Simulation summary

HfNb₃S₆ (space group P6₃22) by r2SCAN meta-GGA -> mean Bader charge (Hf) 2.01 e, mean Bader charge (Nb) 1.48 e, mean Bader charge (S) -1.08 e
YIn₃Se₄ (space group R-3m) by r²SCAN+rVV10 -> hole mass (in the ab plane) 0.78 m_e, hole mass (along c) 0.089 m_e
Ca₂Au₃Ga (space group Cm) by r2SCAN meta-GGA -> electrons per atom (filled shells, Au 5d) 9.8, band centre from the Fermi level (filled shells, Au 5d) -4.72 eV, electrons per atom (filled shells, Ga 4s) 1.6, band centre from the Fermi level (filled shells, Ga 4s) -6.42 eV, electrons per atom (filled shells, Ga 4p) 2.9, band centre from the Fermi level (filled shells, Ga 4p) -2.72 eV
Ni2Pt5Cu2 (space group C2/m) by r2SCAN meta-GGA -> volume 13.6 Å³ per atom
C₁₂H₁₂CoN₁₀O₂ (space group Aea2) by HSE06 hybrid DFT -> computed band gap 3.87 eV
Ca₃PtAl₃ (space group C2/m) by r2SCAN meta-GGA -> absorption of a small sphere in water (400 to 700 nm) 30 μm²/μm³, absorption of a small sphere in water (700 to 1350 nm) 5.0 μm²/μm³
Pr₂Zn₁₇ (space group P6₃/mmc) by r2SCAN meta-GGA -> resistivity times mean free path along worst axis 23.4 ×10⁻¹⁶ Ω m²
Na₆PdF₁₂ (space group P-1) by r2SCAN meta-GGA -> mean Bader charge (Na) 0.91 e, mean Bader charge (Pd) 1.89 e, mean Bader charge (F) -0.61 e